First-principles data

At the r²SCAN level, one S atom captured by the N monovacancy in TaN [P-62m] (S coordinated by 5 Ta and 2 N, vacancy formation energy included, S from H2S releasing H2, removed N referenced to elemental N) (remark: not checked against measurements) shows a dissolution energy neglecting zero-point vibrations of 4.39 eV and a ZPE-corrected solution energy of 4.35 eV.
According to RPBE-D3//r2SCAN+rVV10, NO adsorbed on GaN(0001), with NH2 on three in four of the top Ga atoms and NH3 on the rest (coverage 0.95 per nm², intact) (remark: not checked against measurements; the slab has an unscreened polarization field) has an adsorption energy E_ads (negative = exothermic) of -0.20 eV.
At the optB88-vdW//rev-vdW-DF2 level, Si3H8(ads) → SiH3SiH2(ads) + SiH3(ads) on the Si-terminated (111) surface of NiSi2 at a CO precoverage of 7.8 nm⁻² (1.15 nm² surface supercell) (remark: the same calculation in rev-vdW-DF2 missed its lab check on clean surfaces' barriers; the layer has a lower arrangement that the search missed; counts from the reactant's rearranged layer; the top may be too high, as its layer is in a higher form than the reactant's; the layer is metastable; only an estimate, as no saddle converged) shows a saddle-point energy with respect to the gaseous reactant of 0.88 eV and a ΔETS relative to the clean surface (gas-phase reference for both) of 0.57 eV.
At the r2SCAN+rVV10 level, the reaction Sn-O + NH3 → Sn-NH2 + H-O of one molecule with one Sn-O bond in a-ZnSnO3 (attack at the Sn of one SnO6 unit, on a typical 2.03 Å bond whose leaving O is linked to 1 Zn and 2 Sn at 106° and 128° to it) (remark: barely checked against measurements; a learned potential made the glass; other bonds change too; probably about 0.2 eV too low, to judge by coupled cluster on molecules; the search is unsure in glasses with a metal; the energy may include a settling of the glass; a higher saddle may lie on the way) shows an ETS (vs. free gas + empty glass) of 2.53 eV.
According to RPBE//rev-vdW-DF2, dissociation of adsorbed H2 into 2 adsorbed H atoms on Rh(111) at a F precoverage of 11.9 nm⁻² (1.01 nm² surface supercell) (remark: not checked against measurements) has an energy change of the surface reaction, each species adsorbed on its own of 0.81 eV.
At the r²SCAN level, Y on Zr's site next to a vacancy of O in HfZrO4 [Pc] (on the O site with 1 Hf + 2 Zr neighbours at a mean 2.11 Å, net spin 0 μB at charge +1 and 1 μB at charge 0) (remark: such values missed their lab check) shows an E(q = +1, Req of q = 0) − E(q = +1, Req of q = +1) of 1.09 eV, a Huang–Rhys factor in charge state +1, starting from the geometry of charge state 0 of 33, a ħω_eff, charge state q = +1, along the +1/0 configuration coordinate of 27 meV, an E(q = 0, Req of q = +1) − E(q = 0, Req of q = 0) of 1.11 eV, a Huang–Rhys factor in charge state 0, starting from the geometry of charge state +1 of 32 and a ħω_eff, charge state q = 0, along the +1/0 configuration coordinate of 28 meV.
At the RPBE on r2SCAN geometries level, dissolved Pt in TiSi2 [Cmcm] (rich limits set by the pure elements or spontaneous vacancies, ignoring other compounds) (remark: the same calculation in r2SCAN missed its lab check) shows a Ti-rich equilibrium activation enthalpy of diffusion via V_Ti, with its most stable site as the zero of energy of 9.69 eV, an equilibrium Ea for Si-vacancy-assisted diffusion from the ground-state site, Ti-rich of 1.46 eV, an equilibrium Ea for Ti-vacancy-assisted diffusion from the ground-state site, Si-rich of 6.24 eV and a Si-rich equilibrium activation enthalpy of diffusion via V_Si, with its most stable site as the zero of energy of 2.15 eV.
At the LAK on r2SCAN geometries level, a Ga atom (bonded to 4 O; 3.80 Å from the defect) at an O vacancy holding one H (charge +1; as H on metal; the missing O was bonded to 1 In and 2 Ga; nearest metals Ga at 1.7 Å, In at 2.0 Å, Ga at 2.6 Å, Ga at 3.3 Å and In at 3.4 Å) in a-InGaO (In:Ga = 1:2) (remark: such values missed their lab check; a learned potential made the glass) shows a ⁷¹Ga C_Q of 9.5 MHz.
At the CCSD(T)//ωB97X-D3(BJ) level, the gas-phase dissociative ionization e⁻ + SiPhCl3 → SiCl3 + Ph⁺ + 2 e⁻ (remark: not checked against measurements) shows a thermodynamic threshold energy at 0 K of 12.69 eV.
At the B2GP-PLYP-D3(BJ)//ωB97X-D3(BJ) level, gaseous Co(NH2)(iPr-amd) (name: amido(N,N'-diisopropylacetamidinato)cobalt) (remark: not checked against measurements; spin-contaminated; an electronic state is unsure) shows a vertical electron affinity of -0.39 eV, an electron affinity (adiabatic) of 0.04 eV and a vertical detachment energy (VDE) of the anion of 0.55 eV.
According to r2SCAN+rVV10, P21/c Hf0.5Zr0.5O2 co-doped with 3.12% Al and 3.12% Gd on the cation sublattice, charge-compensated by vacancies on 1.56% of O sites (fully relaxed, single Hf15Zr15AlGdO63 SQS) has a mean static k value at fixed strain of 18.5, a minimum principal value of the static relative permittivity tensor at fixed strain of 15.6, a middle principal static relative permittivity at fixed strain of 19.5 and a largest principal static dielectric constant at fixed strain of 20.3.
At the transition-state theory on r2SCAN+rVV10 level, one adsorbed Pt atom on a (111)-oriented Al substrate compressed by 1.5% along both in-plane directions (remark: not checked against measurements; the prefactor is assumed, and may be tenfold off) shows a rate per path of the adatom exchange mechanism with a surface-layer atom at 25 °C of 530 s⁻¹, a rate per path of the adatom exchange mechanism with a surface-layer atom at 100 °C of 46000 s⁻¹, a rate per path of the adatom exchange mechanism with a surface-layer atom at 250 °C of 7.5e+06 s⁻¹ and a rate per path of the adatom exchange mechanism with a surface-layer atom at 400 °C of 1.3e+08 s⁻¹.
According to r²SCAN, an O atom (bonded to 2 In and 2 Zn; 2.64 Å from the defect) at an O vacancy with one H 3.6 Å away (charge -1; as H on metal; the missing O was bonded to 1 In and 3 Zn; the metals nearest to the vacant site are In at 2.0 Å, Zn at 2.1 Å, In at 2.4 Å, In at 2.6 Å and Zn at 3.1 Å) in a-InZnO (In:Zn = 1:1) (remark: such values missed their lab check; a learned potential made the glass; it may ionize in a larger cell; metals trap two of the electrons, and in HSE06 such forms are almost never as stable as charge +1) has a ¹⁷O quadrupolar coupling constant C_Q of -1.26 MHz and a quadrupolar asymmetry parameter ηQ of 0.67.
According to HSE, wurtzite Al0.67Sc0.33N co-doped with Hf on 8.33% of cation sites and C on 8.33% of anion sites (fully relaxed, single Al28Sc16Hf4C4N44 SQS) (remark: the same calculation in r2SCAN+rVV10 missed its lab check) has a kt² of 26.6 %.
At the harmonic transition-state theory on RPBE//rev-vdW-DF2 level, the reaction Ni(iPr-dad)2* + O* → Ni(CH3CH(CH3)NCHCHNC(CH3)CH3)(iPr-dad)* + OH* on Ni(111) (iPr-dad: 1,4-diisopropyl-1,4-diazabutadiene) shows a log10(kf/s⁻¹) at 200 °C, per site at unit coverages of 0.4, a log10(kf/s⁻¹) at 300 °C, per site at unit coverages of 2.6 and a log10(kf/s⁻¹) at 400 °C, per site at unit coverages of 4.1.
At the r²SCAN level, a Ga atom (bonded to 4 O; 3.42 Å from the defect) at an O vacancy holding one H (charge +1; as H on metal; the missing O was bonded to 1 In, 2 Ga and 1 Zn; nearest metals Ga at 1.8 Å, In at 2.0 Å, Ga at 2.6 Å, Zn at 3.1 Å and Ga at 3.2 Å) in amorphous In-Ga-Zn oxide (In:Ga:Zn = 3:2:1) (remark: such values missed their lab check; a learned potential made the glass; the sign means little, as η is near 1) shows a ⁷¹Ga C_Q of 10.5 MHz and a quadrupolar asymmetry parameter ηQ of 1.
According to optB88-vdW on rev-vdW-DF2 geometries, an ordered monolayer of the thiol C6H5F9S (R-SH → RS* + ½ H2, R = 1H,1H,2H,2H-perfluorohexyl) on clean copper (100) surface (areal density 3.16 nm⁻², 1-molecule supercell) (remark: this kind of calculation missed its lab check; without the metal adatoms that real thiolates bind; such changes were mostly too negative; noisy by about 0.05 eV) has a work function change upon coating of 0.11 eV.
According to LAK on r2SCAN geometries, a Ga atom (bonded to 4 O; 2.67 Å from the defect) at interstitial H (charge -1; as a hydroxyl; nearest metals Ga at 2.4 Å, Ga at 2.7 Å, Ga at 2.7 Å, Zn at 2.7 Å and Zn at 2.7 Å) in amorphous oxide with a metal composition of In:Ga:Zn = 1:3:2 (remark: such values missed their lab check; a learned potential made the glass; metals trap two of the electrons, and in HSE06 such forms are almost never as stable as charge +1; includes a lasting rearrangement of the glass; the sign means little, as η is near 1) has a ⁷¹Ga C_Q of 25.7 MHz.
According to HSE, F_i in amorphous InGaZnO4 with a low mass density of 5.53 g/cm³ (mean over 3 sites with 1 In + 1 Ga around the defect's anion) (remark: a learned potential made the glass; not checked against measurements; a lower hop is often missed; one hop doesn't show how mobile it is) has a minimum hopping barrier Eb of F in charge state -1 of 1.22 eV.
According to r2SCAN on HSE06 geometries, Si on Zr's site next to Si on Zr's site in monoclinic ZrO2 [P21/c] (charge -1, spin 1/2, about C1 symmetry, nucleus: Zr with 7 O at 2.08 to 2.46 Å, with the most spin) (remark: not checked against measurements; this charge is never the stable one) has a ⁹¹Zr quadrupole coupling constant CQ of -30.3 MHz.
According to r²SCAN, an In atom (bonded to 5 O at 2.06 to 2.27 Å) in amorphous In-Ga-Zn oxide (In:Ga:Zn = 2:3:1) (defect-free, quenched sample 6) (remark: such values missed their lab check, which had only other elements; a learned potential made the glass) has a ¹¹⁵In quadrupolar coupling constant C_Q of -222 MHz and a quadrupolar asymmetry parameter ηQ of 0.40.
According to r2SCAN+rVV10, the band of the Si-O stretch of OH bonded to Si (mixed with the bend of OH bonded to Si; motion of the slab's own bonds; the higher in wavenumber of 2 such; one mode per cell) at the reacting site before the step O-HfCl2(OH)* + H2O → O-HfCl(OH)2* + HCl (earlier: HfCl4 binds at O-H and loses Cl as HCl, then H2O replaces the grafted group's Cl with OH, releasing HCl) on OH-terminated α-cristobalite SiO2(101) with 4.9 single Si-OH groups per nm² (1.6 nm² supercell) has a mean internuclear distance r of the bonds taking part in the stretch of 1.614 Å, a Cartesian harmonic force constant k coupling the two atoms along their bond of 28.0 eV/Å² and a participation of the named motion in the band of 52 %.
At the HSE level, Be on C's site next to Sn on C's site in C [Fd-3m] (charge -1, spin 1/2, about C3v symmetry, nucleus: Sn with 6 C at 1.93 to 2.46 Å and 1 Be at 1.96 Å, part of the defect, 1.96 Å from the atom with the most spin) (remark: the isotropic part lacks core polarization) shows an A(¹¹⁹Sn) principal value (smallest in magnitude) of -6252 MHz, an intermediate-magnitude principal value of the ¹¹⁹Sn hyperfine tensor of -6252 MHz and an A(¹¹⁹Sn) principal value (largest in magnitude) of -7382 MHz.
According to binary-encounter-Bethe (BEB) theory on G0W0 levels//ωB97X-D3(BJ), gaseous Ni(Me-amd)2 (name: bis(N,N'-dimethylacetamidinato)nickel) (remark: not checked against measurements) has a total electron-impact ionization cross section at 50 eV of 34.4 Å², a total electron-impact ionization cross section at 70 eV of 36.7 Å², a total electron-impact ionization cross section at 100 eV of 36.3 Å², a total electron-impact ionization cross section at 200 eV of 29.8 Å², a total electron-impact ionization cross section at 500 eV of 18.2 Å² and a total electron-impact ionization cross section at 1000 eV of 11.2 Å².